Computed values

1. 4H-silicon carbide [P6_3mc], S substituting for C adjacent to Ti substituting for Si (S_{C}–Ti_{Si}): HSE06 net spin magnetic moment ms at defect charge +2 0 Bohr magnetons, net spin magnetic moment ms at defect charge +1 1 Bohr magnetons, net spin magnetic moment ms at defect charge 0 2 Bohr magnetons
2. Y2As4O9 (010) surface [P-1], top layer O, then Y, from the bulk band edges: HSE06 E_vac − E_VBM 6.48 eV
3. Zr6In2N [Fm-3m], (111) surface, ending in Zr3In over N: r2SCAN outward shift δz of outer In atoms with respect to mid-slab 0.15 angstrom, outward shift δz of outer Zr atoms with respect to mid-slab -0.02 angstrom
4. AgCd2InS4 [I-42m], interstitial H (H_{i}), in the growth environment that most promotes this defect: r²SCAN+rVV10 with HSE06 band edges (remark: further charges may be stable) energy of formation for net charge +1 with the electron chemical potential at the VBM 0.19 eV, energy of formation for net charge -1 with the electron chemical potential at the VBM 3.60 eV